First-principles data

According to r2SCAN, triclinic La2Mn3Si5 in P-1, #2 has a 5d-projected electron count per La site in the occupied bands of 2.4, a normalized first moment of the occupied La 5d projected density of states about E_F of -2.86 eV, a 4f-projected electron count per La site in the occupied bands of 0.2, a normalized first moment of the occupied La 4f projected density of states about E_F of -1.86 eV, a 3d-projected electron count per Mn site in the occupied bands of 5.7 and a normalized first moment of the occupied Mn 3d projected density of states about E_F of -2.65 eV.
At the r2SCAN level, tetragonal La5MgIn4 in P4/mmm, #123 shows a 5p-projected electron count per In site in the occupied bands of 2.0 and a normalized first moment of the occupied In 5p projected density of states about E_F of -1.41 eV.
At the r2SCAN level, monoclinic Y2Sc4In3C3 in C2/c, #15 shows a 4d-projected electron count per Y site in the occupied bands of 1.9, a 3d-projected electron count per Sc site in the occupied bands of 1.7, a 5s-projected electron count per In site in the occupied bands of 1.2, a normalized first moment of the occupied In 5s projected density of states about E_F of -5.32 eV, a 5p-projected electron count per In site in the occupied bands of 2.4 and a 2p-projected electron count per C site in the occupied bands of 3.5.
At the r2SCAN level, Mn2Pd3Sb in P-3m1 shows a 5p-projected electron count per Sb site in the occupied bands of 3.7 and a normalized first moment of the occupied Sb 5p projected density of states about E_F of -4.34 eV.